DFT results

Crystal & Case & Theory & Remark & Quadrupole coupling C_Q of ⁶⁷Zn [MHz] & Field-gradient asymmetry η \\
\hline
a-InGaZnO4 model prepared by cooling at 3 K/ps & Zn atom (with a share of the trapped electrons; neighbours O at 2.01, 2.02 and 2.04 Å; nearest metal In at 2.65 Å; 1.52 Å from the defect) at an O vacancy (charge 0; the missing O was bonded to 2 In, 1 Ga and 1 Zn; nearest metals Zn at 1.5 Å, In at 1.9 Å, Ga at 2.1 Å, In at 3.0 Å and Ga at 3.6 Å) & LAK on r2SCAN geometries & such values missed their lab check; a learned potential made the glass; includes a lasting rearrangement of the glass & 21.6 & 0.27 \\